At the r²SCAN-D4/SMD//B3LYP-D4 level, the aqueous oxidation of the Si-Si bond of SiH(OSiH3)(SiH3)-SiH3 (a cluster model of silicon's native oxide) by H2O2 with F⁻ (3 further explicit waters, etchant at 1 mol/L, its parts already together, multistep oxidation) (remark: this method missed its lab check) shows a Gibbs free energy of the reactant complex relative to the separated reactants at 25 °C of 20.7 kJ mol⁻¹, a Gibbs energy of activation for TS1 measured from the separated reactants (Si-O formation and H transfer, 25 °C) of 39.5 kJ mol⁻¹, a G(adduct intermediate) − G(separated reactants) at 25 °C of 39.6 kJ mol⁻¹, a Gibbs free energy of TS2 (Si–O formation, Si–Si and O–O cleavage, H transfer) relative to the separated reactants at 25 °C of 44.4 kJ mol⁻¹ and a G(product complex) − G(separated reactants) at 25 °C of -497.4 kJ mol⁻¹.
At the r²SCAN on r²SCAN+rVV10 geometries level, germanium-doped γ-InSe, R3m, with Ge substituting for 6.25% of the In atoms (1.1×10²¹ /cm³) (bulk vdW solid, neutral dopant array, site coordinated by 3 Se plus 1 In in the upper half of the layer (z), undoped-host lattice parameters from r2SCAN+rVV10, site point group 3m, SOC off) (remark: not checked against measurements; another form is close in energy, and other methods may prefer it; its carriers are neither clearly free nor bound) shows an EV(doped) − EV(undoped) with the host cores aligned of -0.039 eV, a retained spectral weight at the valence band maximum (VBM) of 99 % and a projection of the VBM state onto Ge of 1.2 %.
According to r²SCAN on HSE06 geometries, S on O's site next to Sn on Si's site in alpha-quartz SiO2 (P3221) (charge +3, spin 1/2, about C1 symmetry, nucleus: S with 2 O at 1.55 Å, part of the defect and with the most spin) (remark: the isotropic part lacks core polarization) has an isotropic hyperfine parameter a for ³³S of 83.5 MHz and a b(³³S) [A∥ = a + 2b] of 80.5 MHz.
At the r²SCAN on HSE06 geometries level, the complex formed by Zr-site Y and Zr-site Ta (Y_Zr–Ta_Zr) in m-zirconium(IV) oxide (charge -1, spin 1/2, about C1 symmetry, nucleus: Y with 7 O at 2.18 to 2.37 Å, part of the defect, 3.34 Å from the atom with the most spin) (remark: hardly checked against measurements for such a metal; the isotropic part lacks core polarization) shows an isotropic hyperfine constant a of yttrium-89 of -0.60 MHz and an Y-89 axial HFCC b (A∥ = a_iso + 2b) of -0.15 MHz.
According to RPBE//rev-vdW-DF2, the decomposition of SiH2I2* into SiH2I* and I* over Si-terminated C54 TiSi2(111) with N(CH3)2 preadsorbed at 3.7 × 10¹⁴ cm⁻² (A = 1.36 nm²) (remark: the layer rearranges into a higher form than its reference, and a lower one may exist; any barrier to entering the layer is left out) has an ETS − E(gas-phase reactant) of 1.80 eV.
According to DD-PBE0 on HSE06 geometries, the complex formed by Y-site Hf and O-site F (Hf_Y–F_O) in cubic yttrium sesquioxide (charge -1, spin 1/2, on the Y site with 6 O at a mean 2.28 Å, about C1 symmetry, nucleus: Y with 6 O at 2.24 to 2.38 Å, 3.71 Å from the atom with the most spin) (remark: hardly checked against measurements for such a metal; the orbital term is left out, and may be large; the isotropic part lacks core polarization) has an isotropic hyperfine constant a of yttrium-89 of -21.5 MHz and an Y-89 axial HFCC b (A∥ = a_iso + 2b) of -2.98 MHz.
At the r²SCAN on HSE06 geometries level, a technetium-for-zinc substitution in zinc monoxide (charge +2, spin 1/2, about Cs symmetry, nucleus: Tc with 5 O at 1.84 to 2.15 Å, part of the defect and with the most spin) (remark: the ground state is unsure) shows a local spin population from Voronoi analysis of 0.793 electrons.
According to HSE06 ΔSCF on r²SCAN+rVV10 geometries, a surface Al atom (bonded to 4 O; 1.9 Å below the adsorbate-free surface's top heavy atom) beside the adsorbed product of the step SiCl3* → SiCl2* + Cl* (earlier: Si2Cl6 dissociates at its bond to SiCl3; SiCl3 = trichlorosilyl) on clean α-Al2O3(0001) (adsorbed at an areal density of 0.73/nm²) (remark: its lab check passed, but had no case like this; its calibration, in a metal, may not carry over; the product may have lower forms) has an Al 2p3/2 binding energy (referenced to the vacuum level of the adsorbate-free surface, calibrated to one measured line) of 79.76 eV.
According to HSE06 on r²SCAN+rVV10 geometries, a parallel-aligned MgCl2 homobilayer with AbC/AbC registry (sites labeled bottom to top, uppercase for anions and lowercase for cations) (remark: not checked against measurements; the conduction edge is a shallow state that may depend on the vacuum's width) has a conduction band edge at Γ with respect to the vacuum level above the slab of -1.796 eV, a proportion of the conduction-band-edge state localised in layer 1 from the bottom of 50 % and a proportion of the conduction-band-edge state localised in layer 2 from the bottom of 50 %.
At the HSE06 hybrid DFT level, free-standing 2H-MoTe2 monolayer with Fe at the Te site (remark: a hybrid suits the metal reservoir poorly; a lower bound, as the guest's own compounds aren't counted; not checked against measurements) shows a formation energy of the neutral defect under Mo-rich conditions, with μ_Fe referenced to bcc Fe of 2.15 eV and a formation energy of the neutral defect under Te-rich conditions, with μ_Fe referenced to bcc Fe of 2.65 eV.
At the PBEsol ΔSCF on r²SCAN+rVV10 geometries level, a Cl atom (in Cl3Si; bonded to Si, and to Ti of the surface; Cl-Si 2.11 Å, Cl-surface Ti 2.67 Å) of the adsorbed product of the step Si2Cl6 → SiCl3* + SiCl3* (SiCl3 = trichlorosilyl) on bare rutile TiO2(110) (coverage 0.87 per nm²) (remark: not checked against measurements; the product may have lower forms) shows a Cl 2p3/2 core-level shift (CLS) from the line of Cl bound to Si in gas-phase Si2Cl6 of -0.90 eV.
At the ωB97M-V//ωB97X-D3(BJ) level, gaseous ScEt(NH2) (name: amido(ethyl)scandium) (remark: not checked against measurements) shows an adiabatic electron affinity EA_ad of 0.69 eV.
At the optB88-vdW//rev-vdW-DF2 level, the reaction Si2H6* → 2 SiH3* on Si-terminated tetragonal WSi2(112) precovered with 4.0 N(CH3)2 per nm² (A = 1.24 nm²) (remark: not checked against measurements) shows a ΔEr (each adsorbed species calculated separately) of -0.61 eV.
According to DD-r²SCAN, Ge-site Mg (Mg_Ge) in alpha-quartz germanium(IV) oxide (P3121) (total magnetic moment 4 μB for q = +2 and 3 μB for q = +1, metastable configuration at q = +1) (remark: it has rearranged away from the named sites; the same atoms are lower as another defect; the spin is unsure) has a ΔQ in the one-dimensional configuration coordinate diagram (+2/+1) of 3.17 amu^½ Å and a largest shift in atomic position between the relaxed +2 and +1 charge states of 0.25 Å.
At the transition-state theory on r²SCAN+rVV10 level, the reaction GeH3SiH3(g) + H* → SiH3* + GeH4(g) (exchange with a surface group; the two bonds swap partners) at a surface Ge atom on H-passivated Ge(110) (surface supercell of 1.36 nm²) (remark: not checked against measurements) shows a log rate (base 10, s⁻¹ per free site) with the gas at 1 Torr as the initial state, at 300 °C of -15.4, a log rate (base 10, s⁻¹ per free site) with the gas at 1 Torr as the initial state, at 400 °C of -12.7, a log rate (base 10, s⁻¹ per free site) with the gas at 1 Torr as the initial state, at 500 °C of -10.7, a log10 k_ads→TS (k in s⁻¹) at 300 °C of -6.3 and a log10 k_ads→TS (k in s⁻¹) at 400 °C of -3.5.
According to r²SCAN+rVV10, the band of the symmetric C-H stretch of CH3 bonded to Al (one mode per cell) at the reacting site before the step AlMe2* → AlMe* + Me* (earlier: AlMe3 monomer dissociates at its bond to Me) on bare Ru(0001) surface (simulation cell of 1.0 nm²) (remark: not checked against measurements; one Me had left the Al atom beforehand, which the equation doesn't show; other bonds also changed, which the equation doesn't show) has an IIR per cell (E ⊥ surface) of 4.5 km/mol.